{"compound": "GeSi2", "space_group": "P3m1, no. 156", "system": "-0.8% equibiaxial strain in (11-20)", "method": "PET-OMAD-S (machine-learned potential)", "remark": "without LO-TO splitting", "highest Γ-point phonon frequency [cm⁻¹]": 487}
{"compound": "GaBi", "space_group": "Fm-3m, no. 225", "method": "vdW-DF-C09", "remark": "without LO-TO splitting", "highest Γ-point phonon frequency [cm⁻¹]": 108}